{"formula": "O₃* → O₂* + O* step on the (101̄5) facet of Ru precovered with 2.2 TMM per nm²", "case": "1.35 nm² cell, tmm: trimethylenemethane", "xc": "r2SCAN+rVV10//rev-vdW-DF2", "remark": "not checked against measurements; an adsorbed state may be short-lived; it may split as it lands; the layer rearranges into a lower form than its reference; the layer has a lower arrangement that the search missed; the search may have missed a lower arrangement of the layer", "reaction energy with each species adsorbed separately [eV]": -3.55}
{"formula": "cleavage of CH₃CHCHC(CH₃)O* into CH₃CCHC(CH₃)O* and H* on the Al/Cu-terminated (101) surface of θ-phase CuAl₂", "xc": "rev-vdW-DF2", "remark": "not checked against measurements; the surface itself rearranges", "reaction energy with each species adsorbed separately [eV]": 0.38}
{"formula": "reaction Ni(tmeda)* → Ni(CH3N(CH3)CH2CHN(CH3)CH3)* + H* on Ni/Si-terminated NiSi(010) (axes b < a < c)", "case": "tmeda: tetramethylethylenediamine", "xc": "rev-vdW-DF2", "remark": "this method puts whole depositions too far uphill", "reaction energy with each species adsorbed separately [eV]": -0.49}
{"formula": "amorphous Si₂N₂O with 1.7 × 10¹⁴ NH₂/cm², 3.4 × 10¹⁴ OH/cm² and 3.4 × 10¹⁴ NH/cm²", "case": "etch step (*N)(*O)2SiF + HF(g) + NH3(g) → (*N)(*O)SiF2 + *OH + NH3(g) (HF breaking the Si-O back bond, with NH3 as the proton's relay), reacting Si with initial Si–F 1.59 Å, Si–O 1.62 and 1.62 Å and Si–N 1.70 Å, 1.62 Å bond cleaved, 1.18 nm² supercell", "xc": "HSE06-D3(BJ)//r2SCAN+rVV10", "remark": "not checked against measurements; its edge-sharing tetrahedra may be unusually reactive; one patch of a glass that a learned potential made; one site of one small amorphous model; the surface is metastable, as it has a lower form", "net energy change from isolated reactants to isolated products [eV]": -0.32, "energy of reaction from infinitely separated reactants to surface-bound products prior to desorption [eV]": -1.19, "desorption energy of the gas-phase product [eV]": 0.87}
{"formula": "BHOC(CH₃)(CHC(CH₃)(O))* → BOC(CH₃)(CHC(CH₃)(O))* + H* on Mo(111)", "xc": "RPBE//rev-vdW-DF2", "remark": "not checked against measurements", "reaction energy with each species adsorbed separately [eV]": -0.13}
{"formula": "SiHBr₃* → SiBr₃* + H* on the Si/Ti-terminated C54-TiSi₂(131) surface (lattice parameters a < b < c)", "xc": "optB88-vdW//rev-vdW-DF2", "remark": "not checked against measurements", "reaction energy with each species adsorbed separately [eV]": -1.37}
{"formula": "HCHO(ads) → HCO(ads) + H(ads) on Ir(111) at a Cl precoverage of 7.8 nm⁻²", "case": "1.03 nm² surface supercell", "xc": "RPBE//rev-vdW-DF2", "remark": "not checked against measurements; the layer rearranges into a higher form than its reference, and a lower one may exist; an adsorbed state may be short-lived; the search may have missed a lower arrangement of the layer", "reaction energy with each species adsorbed separately [eV]": -0.31}
{"formula": "reaction Mo((CH3)3CN)(N(CH3)2)2* → Mo((CH3)3CN)(N(CH3)2)* + N(CH3)2* on Si-terminated Mo5Si3(110)", "xc": "RPBE//rev-vdW-DF2", "remark": "this method puts whole depositions too far uphill; a ligand is bound by another atom than usual", "reaction energy with each species adsorbed separately [eV]": -1.03}
{"formula": "low-cristobalite SiO₂(101) carrying 4.9 single (Q³) SiOH groups per 100 Å²", "case": "reaction O-AlMe(OiPr)* + NH2 → O-AlMe(OCMe2)* + NH3 (hydrogen abstraction by a radical; following O-H* + AlMe2(OiPr) → O-AlMe(OiPr)* + CH4; the grafted Al is bonded to one O and one OH of the surface), 1.63 nm² surface cell", "xc": "r2SCAN+rVV10", "remark": "not checked against measurements", "E_rxn at the preferred site among those considered (non-interacting reactants to non-interacting products) [eV]": -0.69}
{"formula": "dissociation of adsorbed SiBr₂ into adsorbed SiBr and adsorbed Br on the Si-terminated (021) surface of ZrSi₂ (c < a < b setting)", "xc": "rev-vdW-DF2", "remark": "not checked against measurements", "reaction energy with each species adsorbed separately [eV]": -0.97}
{"formula": "H-Si(110) surface with each top Si atom singly terminated", "case": "etch step (*Si)(*SiH)2SiBr + Br2(g) → (*Si)(*SiH)SiBr2 + *SiHBr (Br2 breaking the Si-Si chain bond), 1.25 nm² supercell", "xc": "RPBE//r2SCAN+rVV10", "remark": "not checked against measurements; a ligand bridges two atoms, which the equation doesn't show; other bonds change too", "energy of the product state with respect to the non-interacting reactants [eV]": 0.98}
{"formula": "a-SiC:H (42 at.% H, Si₄₀C₄₄H₆₀)", "case": "reaction Si-C + HBr → Si-Br + H-C of one molecule with one Si-C bond, d(Si–C) = 1.88 Å, site selected for a low-lying TS, Si attacked (3 C + 1 Si), C leaving (2 H + 2 Si, at 111°, 111° and 112° to the bond)", "xc": "r2SCAN on r2SCAN+rVV10 geometries", "remark": "the same calculation in r2SCAN+rVV10 missed its lab check on reaction energies; the glass is a bond-switching model", "reaction energy ΔE referenced to the isolated molecule and the bare glass, negative if favorable [eV]": -0.36}
{"formula": "the reaction AlH(CH3)* → AlH* + CH3* on Al-terminated D023-ZrAl3(110)", "xc": "r2SCAN+rVV10//rev-vdW-DF2", "remark": "this method puts whole depositions too far uphill", "reaction energy with each species adsorbed separately [eV]": 0.42}
{"formula": "OSG (SiCOH) with a Si-CH₂-Si to Si-O-Si ratio of 1:3 (Si₃₂C₁₆O₄₈H₃₂ cell)", "case": "reaction Si-O + CH3OH → Si-OCH3 + H-O of one molecule with one Si-O bond, site selected as typical, Si–O distance 1.62 Å, first shell of 3 O and 1 C for the attacked Si and 2 Si for the leaving O, Si–O–Si = 133°", "xc": "rev-vdW-DF2 on r2SCAN+rVV10 geometries", "remark": "the same calculation in r2SCAN+rVV10 missed its lab check on reaction energies; the glass is a bond-switching model", "reaction energy ΔE referenced to the isolated molecule and the bare glass, negative if favorable [eV]": 1.02}
{"formula": "SiF₂* → SiF* + F* on Co/Si-terminated CoSi₂(110)", "xc": "r2SCAN+rVV10//rev-vdW-DF2", "remark": "not checked against measurements", "reaction energy with each species adsorbed separately [eV]": -0.27}
{"formula": "reaction Hf(CH3O)(MeCp)2(CH3)* → Hf(MeCp)2(CH3)* + CH3O* on Si-terminated HfSi(210) (axes b < c < a)", "xc": "RPBE//rev-vdW-DF2", "remark": "this method puts whole depositions too far uphill", "reaction energy with each species adsorbed separately [eV]": 0.04}